splitting of chemisorbed CNH2 into adsorbed CNH and a hydrogen adatom on Si-terminated C54-type TiSi2(111) by harmonic transition-state theory on RPBE//rev-vdW-DF2 (remark: the surface itself rearranges) => log10 of the reverse rate constant in s⁻¹ at 300 °C, per site at unit coverages 6.9
the reaction BH3* → BH2* + H* on Mo(110) precovered with 23.2 B per nm², 1.12 nm² cell by harmonic transition-state theory on r²SCAN+rVV10//rev-vdW-DF2 (remark: the same calculation in rev-vdW-DF2 missed its lab check on clean surfaces' barriers; an adsorbed state may be short-lived) => log10 of the reverse rate constant in s⁻¹ at 300 °C, per site at unit coverages 8.6